DFT results

orthorhombic LaZnSi in Imma, No. 74 by r2SCAN+rVV10 (remark: doubtful: it includes the strain energy of another functional's geometry) → ΔHf -0.7 eV atom⁻¹
trigonal Hf3ZrCN3 in P3m1, No. 156 by DFT-PBEsol → ΔHf -1.6 eV atom⁻¹
orthorhombic CaAl2Te4 in Cccm, No. 66 by PET-OMat-S (machine-learned potential) → ΔHf -0.8 eV atom⁻¹
monoclinic Na2LaBiSe4 in P2/m, No. 10 by AM05+SOC (remark: doubtful: it includes the strain energy of another functional's geometry) → ΔHf -1.2 eV atom⁻¹